First-principles data

DFT-r2SCAN gives AuAl31 (space group Pm-3m) a net spin moment of 0.00 μB per atom.